Within RPBE//rev-vdW-DF2, Si(CH3)2(N(C(CH3)(NCH(CH3)2))(CH(CH3)2)) adsorbed on Cu(111) (remark: the same calculation in rev-vdW-DF2 missed its lab check) is found to have a ΔE_f [CH4(g)/NH3(g)/SiH4(g)/H2(g) reference] of 10.24 eV.